First-principles data

compound  system  functional  remark  result
α-cristobalite SiO2(101) with 4.9 NH2 per nm²  etch step (*O)3Si(NH2) + H2O(g) → (*O)3Si(OH) + NH3(g) (H2O replacing NH2), 1.63 nm² cell  transition-state theory on RPBE//r2SCAN+rVV10  r2SCAN+rVV10 missed its lab check on barriers; the surface is metastable, as it has a lower form  log10 of the elementary-step rate per free surface site in s⁻¹ from the gas at p = 1 Torr and T = 25 °C -19.4; log10 of the elementary-step rate per free surface site in s⁻¹ from the gas at p = 1 Torr and T = 250 °C -10.4; log10 of the elementary-step rate per free surface site in s⁻¹ from the gas at p = 1 Torr and T = 600 °C -5.5; base-10 logarithm of the first-order rate constant in s⁻¹ for reaction of the adsorbed reactant at 25 °C -11.7
H-passivated Ge(001)-(2×1)  reaction GeH3SiH3(g) + H* → SiH3* + GeH4(g) (exchange with a surface group; the molecule's Si atom gives one of its own H atoms to the leaving group, and takes the surface's) at a surface Ge atom, 2.56 nm² cell  transition-state theory on HSE06-D3(BJ)//r2SCAN+rVV10  not checked against measurements; a higher saddle may lie on the way; a lower path may exist  common logarithm of the barrier-crossing frequency per free site, in s⁻¹, from the gas at 1 Torr and 300 °C -12.9; common logarithm of the barrier-crossing frequency per free site, in s⁻¹, from the gas at 1 Torr and 400 °C -10.5; common logarithm of the barrier-crossing frequency per free site, in s⁻¹, from the gas at 1 Torr and 500 °C -8.7; log₁₀ of the first-order rate constant for reaction from the adsorbed state, in s⁻¹, at 300 °C -6.3; log₁₀ of the first-order rate constant for reaction from the adsorbed state, in s⁻¹, at 400 °C -3.3; log₁₀ of the first-order rate constant for reaction from the adsorbed state, in s⁻¹, at 500 °C -1.1